Simulation summary

With HSE06 ΔSCF on r2SCAN+rVV10 geometries, we obtain for a surface S atom (bonded to Zn, and to Si of the adsorbate; accepting 2 H bonds from S; 0.1 Å below the adsorbate-free surface's top heavy atom) beside the adsorbed product of the step S-H* + SiH3(NiPr2) → S-SiH3* + HNiPr2 on zinc-blende ZnS(110) at 1 ML H2S (one per top Zn), a third of it split into SH and H (0.82 nm⁻² coverage) (remark: its lab check passed, but had no case like this; the surface is metastable, as it has a lower form; the product may have lower forms) a core-level S 2p3/2 binding energy (from the vacuum level of the adsorbate-free surface, calibrated to one measured line) of 166.25 eV and a core-level S 2p3/2 binding-energy shift (relative to the substrate's own line) of -0.11 eV.

Calculations on an S atom (bonded to C, and to 2 Mo of the surface) of intact adsorbed COS on clean Mo(110) surface (0.89 nm⁻² coverage) with r2SCAN ΔSCF on r2SCAN+rVV10 geometries (remark: its lab check passed, but had no case like this; partly dissociated, with a bond stretched by over 18%; at best metastable, as a reacted form is lower) yield a core-level S 2p3/2 binding energy (from the Fermi level, calibrated to one measured line) of 161.90 eV.

Calculations on an S atom (bonded to 2 O, and to 2 Ru of the surface) of intact adsorbed SO2 on H-covered Ru(0001) (θ = 1 ML, fcc sites) (0.99 nm⁻² coverage) with r2SCAN ΔSCF on r2SCAN+rVV10 geometries (remark: a bond of the surface opens) yield a core-level S 2p3/2 binding energy (from the Fermi level, calibrated to one measured line) of 164.93 eV.

With PBEsol ΔSCF on r2SCAN+rVV10 geometries, we obtain for an S atom (bonded to 4 Ta of the surface) of reacted H2S (split into S (on Ta) and 2 × H (on Ta)) on bare Ta(110) (coverage 0.81 per nm²) (remark: other products may be lower) a core-level S 2p3/2 binding energy (from the Fermi level, calibrated to one measured line) of 161.63 eV.